Simulation summary

ordered Mg0.5Cd0.5BeS2 in C2221, orthorhombic, P(S) defect
functional: the study of a defect (r²SCAN, along one configuration coordinate)
Huang–Rhys parameter S of the defect center: 10.1
acceptor emission bandwidth at RT: 0.42 eV

MnFe2B in Pnma, orthorhombic, (001) surface
functional: DFT-r2SCAN
workfunction: 4.0 eV

CaTi2MoN4 in P63/mmc, hexagonal
functional: DFT-r2SCAN
cell volume per atom: 11 Å³/atom

MgAl2N2 in P63/mmc, hexagonal
functional: DFT-HSE06
theoretical direct gap E_g^dir: 1.97 eV